Calculated properties

[EAM (force field)] intermetallic Fe₂PtNi₄ [#8], (0 1 0) facet, 5.1 Å film: surface energy γ = 2.27 J/m²
[optB88-vdW] CsLiHgF₆ (cesium lithium mercury fluoride) [#149] (remark: doubtful: the cells may differ in a second way, such as a distortion that only some of them made, so their differences needn't come from the stated change): electronic density of states near the Fermi level (within about 0.4 eV) = 0.602 states/eV per atom
[r²SCAN+rVV10] YCo₂BGe [#107], (1 0 0) facet, 3.7 Å film: work function = 3.96 eV
[DFT-PBEsol] KSbSSe [#8]: cell volume per atom = 27.1 Å³ per atom
[r²SCAN+SOC] intermetallic Ta₃W₅ [#229], neutral N interstitial, 32-atom cell: electronic density of states near the Fermi level (within about 0.4 eV) = 0.428 states/eV per atom
[vdW-DF-C09] 6R-TaS₂, C substituting for S (site 3 of 4), 1 in 16: electronic density of states near the Fermi level (within about 0.4 eV) = 0.412 states/eV per atom
[optPBE-vdW] CaRuO₃ (calcium ruthenium oxide), (001)-oriented film, about 8 Å thick, with Se for the outermost O: work function = 4.79 eV
[DFT-r2SCAN] Al5P2As2Sb [R3m], (11-20) surface, 8.0 Å film: calculated lowest direct bandgap = 1.487 eV
[optB88-vdW] YbNiSb (ytterbium nickel antimonide) [#216], Cu substituting for Ni, 1 in 8 (remark: doubtful: it includes the strain energy of another functional's geometry): substitution energy E_sub = -0.19 eV
[DFT (LDA)] ordered GeS₀.₅Se₀.₅, two-dimensional crystal: E_vac − E_CBM = 3.62 eV
[rMS-RPBEl] Pd₃Tl₂Se₂ (palladium thallium selenide) [#166]: ΔHf = -0.31 eV/atom
[DFT-r2SCAN] intermetallic Ti₅In₄, (110)-oriented film, about 7 Å thick, with Sn for the outermost In: electronic density of states near the Fermi level (within about 0.2 eV) = 0.994 states/eV per atom
[r²SCAN+SOC] HfTaSi₂C₄ [#156], N substituting for C (next to 3 Hf and 1 Ta), 6.25% N: electronic density of states near the Fermi level (within about 0.4 eV) = 0.222 states/eV per atom
[mBEEF] Ru2O5 [C2/c], C substituting for O (site 3 of 3), 1 in 20 (remark: doubtful: it includes the strain energy of another functional's geometry): substitution energy E_sub = 4.60 eV
[OFR2] intermetallic Y₂AuZn [#225], (1 1 0) facet, 10.0 Å film: work function = 3.46 eV
[mBEEF] CuMoO4-III [P-1], H substituting for O (next to 1 Cu and 2 Mo), 12.5% H (remark: not the ground state): total spin magnetic moment of the cell = 1 Bohr magnetons, maximum site-projected spin moment = 0.546 Bohr magnetons
[DFT-PBEsol] intermetallic Ti₃Sn [#221], Bi substituting for Sn, 1 in 8: electronic density of states near the Fermi level (within about 0.4 eV) = 1.461 states/eV per atom
[vdW-DF-C09] intermetallic YScIr [#189], (10-10) facet, 18.3 Å film (remark: doubtful: it includes the strain energy of another functional's geometry): surface energy γ = 1.62 J/m²
[DFT-HSE06] ordered Mg₀.₈Cd₀.₂Te [#160], (11-20) facet, 4.6 Å film: calculated lowest direct bandgap = 3.463 eV
[PBEsol+SOC] FeTlO3 [R-3] (remark: not the ground state): total magnetic moment per atom = 0.52 μB/atom
[r²SCAN+D3(BJ)] HfPt2Se3Te3 [Cm], Cl substituting for Te (site 3 of 3), 1 in 12 (remark: doubtful: a label or description may not fit the structure that was computed): mean dopant–neighbour distance over the 3 closest atoms = 2.764 Å
[DFT-r2SCAN] intermetallic CaCoNi₂Ga₄ [#166]: electronic density of states near the Fermi level (within about 0.2 eV) = 0.500 states/eV per atom
[OFR2] intermetallic CuAl₄ [#166], (10-11) facet, 9.7 Å film (remark: doubtful: it includes the strain energy of another functional's geometry): surface energy γ = 0.99 J/m²
[DFT-HSE06] intermetallic LaGd₃Cd₁₂ [#187] (remark: doubtful: it includes the strain energy of another functional's geometry): ΔHf = -0.29 eV/atom